beryllium telluride (BeTe) (space group F-43m) by DFT-r2SCAN → calculated minimum direct energy gap 4.032 eV [experiment: smallest direct gap = 4.1 eV (298 K)]